Within DFT (LDA), rhombohedral CsBiSTe in R3m is found to have a CBM effective mass of 0.15 m0.
Within DFT-r2SCAN, trigonal CaCdO2 in P3_121 is found to have a CBM effective mass of 0.38 m0.
tetragonal AuCu2VSe4 in P-42m was studied in DFT-r2SCAN, where its CBM effective mass equals 1.54 m0.
Within DFT-r2SCAN, orthorhombic Ga4PAs2Sb in Pmm2 (remark: doubtful) is found to have a CBM effective mass of 0.06 m0.
Within DFT-HSE06, Sn5Ge3Si2 in Cm is found to have a CBM effective mass of 0.02 m0.
Within DFT-r2SCAN, cubic Na2BiIO6 in Fm-3m is found to have a CBM effective mass of 0.30 m0.
monoclinic Cu2InGaO4 in P2/m was studied in HLE17, where its CBM effective mass equals 0.42 m0.
NaCl-type barium monotelluride (at 2 GPa) was studied in BLYP, where its CBM effective mass equals 0.35 m0.
trigonal BaZnPH in P3m1 was studied in TASK, where its CBM effective mass equals 0.22 m0.
Within LAK, cubic MgTiRhGa in F-43m is found to have a CBM effective mass of 1.57 m0.
MgCuP in F-43m was studied in PBEsol+D3(BJ), where its CBM effective mass equals 0.45 m0.
MgTiO3 in Cmcm was studied in DFT-PBEsol, where its CBM effective mass equals 1.10 m0.
Cs2RbTlF4 in P2/m was studied in DFT-r2SCAN, where its CBM effective mass equals 0.62 m0.
Within DFT (LDA), trigonal barium metatantalate in P-31m is found to have a CBM effective mass of 1.81 m0.
Within r²SCAN+rVV10, monoclinic TlSrFCl2 in P2_1/m is found to have a CBM effective mass of 0.69 m0.
tetragonal NaAg4Br5 in I4/mmm was studied in PBEsol+D3(BJ), where its CBM effective mass equals 0.20 m0.
CsRbPbZn2S4 in Cm was studied in DFT-PBEsol, where its CBM effective mass equals 0.48 m0.
monoclinic Na2LiSe3 in Cm was studied in r²SCAN+D3(BJ)-ATM, where its CBM effective mass equals 0.54 m0.
orthorhombic Cs2AuCl in Cmcm was studied in DFT-r2SCAN, where its CBM effective mass equals 0.76 m0.
Within DFT-PBEsol, monoclinic BeZn4Se4Te in Cm is found to have a CBM effective mass of 0.12 m0.
tetragonal PbGe2SSeTe in I4mm was studied in DFT-PBEsol, where its CBM effective mass equals 0.20 m0.
Within DFT-PBEsol, cubic LiHfRhSn in F-43m is found to have a CBM effective mass of 2.45 m0.
cubic ZrZnCoAl in F-43m was studied in DFT-HSE06, where its CBM effective mass equals 1.17 m0.
Ba4P2ClBr in P2/m was studied in DFT-r2SCAN (remark: doubtful), where its CBM effective mass equals 0.48 m0.